First-principles data

With r2SCAN+U, we obtain for Y2FeCrO6 in P21/c a largest atomic moment of 3.97 μB, a magnetisation of 0.21 T and a lead of parallel spins over the best other order of -42 meV per magnetic atom.

Calculations on IrHg in P4/mmm with r2SCAN meta-GGA yield a largest atomic moment of 0.33 μB, a magnetisation of 0.12 T, a size of the spin polarisation at Fermi level of 40 % and a lead of parallel spins over the best other order of 1 meV per magnetic atom.